DFT results

Compound; Symmetry; Method; Shear modulus [GPa]; Young's modulus [GPa]; Poisson's coefficient ν; Density ρ [g/cm^3]; Bulk modulus [GPa]; A^U
Pd2AuSn4; R-3m; DFT (r2SCAN); 26.9; 73.5; 0.37; 9.55; 93.3; 0.36
Ti4AlGe7; I-4m2; DFT (r2SCAN); 88.4; 213; 0.20; 6.32; 118; 0.16